First-principles data

| Formula | Symmetry | System | Theory | Result |
|---|---|---|---|---|
| bastnäsite-(Y) (Y(CO3)F) | - | - | hybrid DFT (HSE06) | theoretical band gap 6.7 eV |
| BaLa2F8 | C2/m | - | PBE0 | magnetic moment 0.0 μB/atom |
| barium phosphide BaP2 | #14 | - | G0W0 with spin-orbit coupling | theoretical band gap 1.3 eV |
| AgHC2O2(10-2) | #14 | - | the study of adsorption in HSE06 (starting from r2SCAN+rVV10's structures) | adsorption energy of CO by HSE06 -0.47 eV |
| uranium vanadium carbide UVC2 | #62 | (212) surface | DFT (r2SCAN) | work function 2.9 eV |
| CdZnS2 | P-4m2 | - | DFT (r2SCAN) | density 4.50 g/cm³; energy above competing phases 20 meV/atom; cohesive energy 2.99 eV/atom |
| half-Heusler HfNiSn | - | neutral nickel-site vacancy, at the Ni-rich extreme | DFT (r2SCAN) | formation energy 2.4 eV |
| MgSi2O5 | P-1 | - | hybrid DFT (HSE06) | theoretical least direct gap 7.08 eV |